At the r2SCAN meta-GGA level, a C interstitial (C_i) in W3Ni12Ge (P4/mmm) shows a binding energy E_b of one inserted C atom of -1.13 eV, a relaxation volume Ω_rel of an interstitial carbon atom of 9.1 Å3 and a change in total magnetization of the cell upon insertion of one C atom of 0.00 μB.
According to r2SCAN meta-GGA, a C interstitial (C_i) in Re3Pt9B4 (P-62m) has a binding energy E_b of one inserted C atom of 1.14 eV, a relaxation volume Ω_rel of an interstitial carbon atom of 4.5 Å3 and a change in total magnetization of the cell upon insertion of one C atom of 0.00 μB.
At the r2SCAN meta-GGA level, a C interstitial (C_i) in Tm3Ni6Si2 (Im-3m) (remark: 4f moments left out) shows a binding energy E_b of one inserted C atom of 0.52 eV, a relaxation volume Ω_rel of an interstitial carbon atom of 0.7 Å3 and a change in total magnetization of the cell upon insertion of one C atom of 0.00 μB.
At the r2SCAN meta-GGA level, interstitial C in Ni3Ge2 (P63/m) shows a binding energy E_b of one inserted C atom of -2.60 eV, a relaxation volume Ω_rel of an interstitial carbon atom of 9.3 Å3 and a change in total magnetization of the cell upon insertion of one C atom of 0.00 μB.
At the r2SCAN meta-GGA level, interstitial C in Mg2Ni3Ga (R-3m) shows a binding energy E_b of one inserted C atom of -1.61 eV, a relaxation volume Ω_rel of an interstitial carbon atom of 9.0 Å3 and a change in total magnetization of the cell upon insertion of one C atom of 0.00 μB.
At the r2SCAN meta-GGA level, a C interstitial (C_i) in Tm6Ni16Si7 (Fm-3m) (remark: 4f moments left out) shows a binding energy E_b of one inserted C atom of 0.32 eV, a relaxation volume Ω_rel of an interstitial carbon atom of 2.6 Å3 and a change in total magnetization of the cell upon insertion of one C atom of 0.00 μB.
According to r2SCAN meta-GGA, a C interstitial (C_i) in Er20Ru5RhPt54 (I4) has a binding energy E_b of one inserted C atom of 0.18 eV and a relaxation volume Ω_rel of an interstitial carbon atom of 7.5 Å3.
According to r2SCAN meta-GGA, a C interstitial (C_i) in Ni18Ge7Si2 (R3m) has a binding energy E_b of one inserted C atom of -2.97 eV, a relaxation volume Ω_rel of an interstitial carbon atom of 7.7 Å3 and a change in total magnetization of the cell upon insertion of one C atom of 0.00 μB.